Within RPBE, a neutral Hf vacancy in a sheet of HfS2 (36-atom cell) is found to have a work function of 6.49 eV.